| Crystal | System | Method | Remark | Result |
|---|---|---|---|---|
| amorphous oxide with a metal composition of In:Ga:Zn = 1:4:1 | Ga atom (bonded to 5 O; 2.88 Å from the defect) at interstitial H (charge -1; as a hydroxyl; nearest metals Ga at 2.5 Å, Ga at 2.5 Å, Ga at 2.7 Å, Ga at 2.9 Å and Zn at 2.9 Å) | HSE06 on r2SCAN geometries | such values missed their lab check; a learned potential made the glass; metals trap two of the electrons, and in HSE06 such forms are almost never as stable as charge +1; includes a lasting rearrangement of the glass | quadrupole coupling C_Q of ⁷¹Ga 15.4 MHz |
| amorphous Ga2O3 | Ga atom (bonded to 5 O; 3.48 Å from the defect) at an O vacancy with one H 2.5 Å away (charge -1; as H on metal; the missing O was bonded to 3 Ga; the metals nearest to the vacant site are Ga at 1.1 Å, Ga at 1.6 Å, Ga at 2.5 Å, Ga at 3.1 Å and Ga at 3.4 Å) | HSE06 on r2SCAN geometries | such values missed their lab check; a learned potential made the glass; metals trap two of the electrons | quadrupole coupling C_Q of ⁷¹Ga 14.0 MHz |
| amorphous oxide with a metal composition of In:Ga:Zn = 1:2:1 | Ga atom (bonded to 5 O at 1.81 to 2.07 Å), pristine structure from quench run 7 | HSE06 on r2SCAN geometries | such values missed their lab check; a learned potential made the glass | quadrupole coupling C_Q of ⁷¹Ga 19.5 MHz |
| amorphous In-Ga-Zn oxide (In:Ga:Zn = 2:3:1) | Ga atom (bonded to 4 O; 2.61 Å from the defect) at interstitial H (charge +1; as a hydroxyl; nearest metals Ga at 2.3 Å, Ga at 2.6 Å, In at 2.6 Å, In at 3.0 Å and Ga at 3.0 Å) | LAK on r2SCAN geometries | such values missed their lab check; a learned potential made the glass | quadrupole coupling C_Q of ⁷¹Ga 9.1 MHz |
| Ga-Zn-O in the amorphous phase (Ga:Zn at. ratio 5:1) | Ga atom (bonded to 5 O; 2.56 Å from the defect) at an O vacancy (charge +2; the missing O was bonded to 3 Ga; nearest metals Ga at 2.2 Å, Ga at 2.5 Å, Ga at 2.6 Å, Ga at 3.1 Å and Zn at 3.1 Å) | r2SCAN | such values missed their lab check; a learned potential made the glass | quadrupole coupling C_Q of ⁷¹Ga 20.7 MHz; field-gradient asymmetry η 0.41 |
| amorphous oxide with a metal composition of In:Ga:Zn = 2:1:2 | Ga atom (bonded to 4 O; 2.67 Å from the defect) at an O vacancy with one H 3.5 Å away (charge -1; as H on metal; the missing O was bonded to 2 In and 1 Zn; the metals nearest to the vacant site are In at 1.6 Å, Zn at 1.7 Å, Zn at 1.8 Å, In at 3.6 Å and Zn at 4.0 Å) | LAK on r2SCAN geometries | such values missed their lab check; a learned potential made the glass; metals trap two of the electrons, and in HSE06 such forms are almost never as stable as charge +1 | quadrupole coupling C_Q of ⁷¹Ga 15.0 MHz |
| In-Ga-O in the amorphous phase (In:Ga at. ratio 1:5) | Ga atom (bonded to 4 O; 4.00 Å from the defect) at an O vacancy with one H 4.1 Å away (charge +1; as H on metal; the missing O was bonded to 3 Ga; the metals nearest to the vacant site are Ga at 2.2 Å, Ga at 2.6 Å, Ga at 2.9 Å, Ga at 3.1 Å and Ga at 3.1 Å) | LAK on r2SCAN geometries | such values missed their lab check; a learned potential made the glass | quadrupole coupling C_Q of ⁷¹Ga 12.4 MHz |
| amorphous InGaZnO4 of low density (5.24 g/cm³) | Ga atom (neighbours O at 1.82, 1.90, 1.91 and 2.31 Å; H at 1.64 Å; nearest metal In at 3.02 Å; 1.64 Å from the defect) at an O vacancy holding two H (charge 0; as two H on metals; the missing O was bonded to 1 In, 1 Ga and 1 Zn; nearest metals Ga at 1.7 Å, Zn at 2.0 Å, In at 2.6 Å, Zn at 3.0 Å and In at 3.6 Å) | r2SCAN | such values missed their lab check; a learned potential made the glass; includes a lasting rearrangement of the glass | quadrupole coupling C_Q of ⁷¹Ga -12.2 MHz; field-gradient asymmetry η 0.59 |
| amorphous Ga-Zn oxide (Ga:Zn = 1:1) | Ga atom (bonded to 4 O; 4.00 Å from the defect) at an O vacancy with one H 3.9 Å away (charge -1; as H on metal; the missing O was bonded to 3 Ga; the metals nearest to the vacant site are Ga at 1.3 Å, Ga at 1.5 Å, Zn at 1.8 Å, Zn at 3.2 Å and Zn at 3.3 Å) | LAK on r2SCAN geometries | such values missed their lab check; a learned potential made the glass; metals trap two of the electrons | quadrupole coupling C_Q of ⁷¹Ga 18.8 MHz |
| Ga-Zn-O in the amorphous phase (Ga:Zn at. ratio 2:1) | Ga atom (bonded to 4 O; 3.71 Å from the defect) at interstitial H (charge -1; as H on metal; nearest metals Ga at 1.6 Å, Zn at 1.8 Å, Ga at 2.9 Å, Ga at 3.2 Å and Zn at 3.2 Å) | r2SCAN | such values missed their lab check; a learned potential made the glass; usually not the lowest form at this charge | quadrupole coupling C_Q of ⁷¹Ga 11.2 MHz; field-gradient asymmetry η 0.52 |
| amorphous oxide with a metal composition of In:Ga:Zn = 1:1:2 | Ga atom (bonded to 4 O; 3.24 Å from the defect) at an O vacancy holding one H (charge +1; as H on metal; the missing O was bonded to 1 Ga and 2 Zn; nearest metals Ga at 1.9 Å, Zn at 1.9 Å, Zn at 2.5 Å, Ga at 3.3 Å and Zn at 3.4 Å) | r2SCAN | such values missed their lab check; a learned potential made the glass | quadrupole coupling C_Q of ⁷¹Ga -4.8 MHz; field-gradient asymmetry η 0.69 |
| Ga-Zn-O in the amorphous phase (Ga:Zn at. ratio 1:5) | Ga atom (bonded to 5 O; to 4 O without the defect; 3.93 Å from the defect) at interstitial H (charge +1; as a hydroxyl; nearest metals Zn at 2.3 Å, Zn at 2.4 Å, Zn at 2.4 Å, Ga at 2.6 Å and Zn at 3.1 Å) | r2SCAN | such values missed their lab check; a learned potential made the glass; includes a lasting rearrangement of the glass | quadrupole coupling C_Q of ⁷¹Ga -21.2 MHz; field-gradient asymmetry η 0.18 |